compound & case & theory & remark & mean per-molecule reaction energy (ΔE) [eV] \\
\hline
monoclinic HfO2(-111) hydroxylated to 2.3 OH/nm² at terminal sites and 2.3 OH/nm² at bridging sites & full inhibitor layer of butanethiol (bound by BuSH + OH* → C4H9S* + H2O), 1.31 nm² cell, 3.8 molecules per nm² & optB88-vdW//r²SCAN+rVV10 & r2SCAN+rVV10 missed its lab check on layers' densities and losses; the full layer is unfavourable at 200 °C and 100 Pa & -0.23 \\